## PbSiGe2 (P-4m2), +4.5% shear strain between [100] and [001]
rSCAN results
average DOS within approximately ±0.2 eV of the Fermi level: 0.065 states/eV per atom

## TiMoN2 (P-6m2), +0.5% uniaxial strain along [0001]
DFT-LDA results
average DOS within approximately ±0.2 eV of the Fermi level: 0.460 states/eV per atom

## Ni2As2S3Se3 (R3), on the lattice of Ni2P2S3Se3
DFT-LDA results
average DOS within approximately ±0.2 eV of the Fermi level: 0.700 states/eV per atom

## ScCd2AsO6 (P4/mmm)
DFT (PBEsol) results
remark: doubtful
average DOS within approximately ±0.2 eV of the Fermi level: 0.017 states/eV per atom

## TiTaS4 (Cmmm)
DFT (PBEsol) results
average DOS within approximately ±0.2 eV of the Fermi level: 0.479 states/eV per atom

## Fe2IrNi (P2/m)
DFT (PBEsol) results
remark: not the ground state
average DOS within approximately ±0.2 eV of the Fermi level: 1.237 states/eV per atom
mean Fermi speed: 2.618 10⁵ m/s
spin polarisation in the vicinity of the Fermi level: -0.14 %
maximum site-projected spin moment: 2.561 Bohr magnetons

## NaHg2 (P6/mmm)
DFT (PBE) results
average DOS within approximately ±0.2 eV of the Fermi level: 0.336 states/eV per atom
mean Fermi speed: 9.661 10⁵ m/s

## Si3C2Ge (P3m1), at 2 GPa
DFT (PBEsol) results
average DOS within approximately ±0.2 eV of the Fermi level: 0.237 states/eV per atom

## VSnS4 (Cmmm), on the lattice of NbSnS4
SCAN results
average DOS within approximately ±0.2 eV of the Fermi level: 0.346 states/eV per atom
spin polarisation in the vicinity of the Fermi level: 78.84 %
maximum site-projected spin moment: 1.424 Bohr magnetons

## Hf4CN2 (I-4m2), -1.5% uniaxial strain along [110]
r2SCAN meta-GGA results
average DOS within approximately ±0.2 eV of the Fermi level: 0.524 states/eV per atom
E_strain: 2.420 meV atom⁻¹
σ (uniaxial, tension positive): -3.907 GPa

## ZrVS4 (P-6m2), +1% biaxial strain in the (0001) plane
r2SCAN meta-GGA results
average DOS within approximately ±0.2 eV of the Fermi level: 0.180 states/eV per atom
spin polarisation in the vicinity of the Fermi level: 37.79 %
maximum site-projected spin moment: 1.086 Bohr magnetons

## HfTiMo2CN3 (P3m1), +3.6% uniaxial strain along [1-100], other dimensions held
DFT (PBE) results
average DOS within approximately ±0.2 eV of the Fermi level: 0.699 states/eV per atom
E_strain: 17.36 meV atom⁻¹
σ (uniaxial, tension positive): 14.53 GPa